{"formula": "InGaZnO4 (amorphous, low density, 4.75 g/cm³)", "case": "Ga atom (bonded to 4 O; 3.66 Å from the defect) at an O vacancy holding one H (charge +1; as H on metal; the missing O was bonded to 1 In, 1 Ga and 2 Zn; nearest metals Zn at 1.7 Å, Zn at 1.9 Å, Ga at 2.2 Å, In at 2.5 Å and Zn at 3.1 Å)", "xc": "r2SCAN", "remark": "such values missed their lab check; a learned potential made the glass; the sign means little, as η is near 1", "C_Q(⁷¹Ga) [MHz]": -27.9, "η (EFG)": 0.92}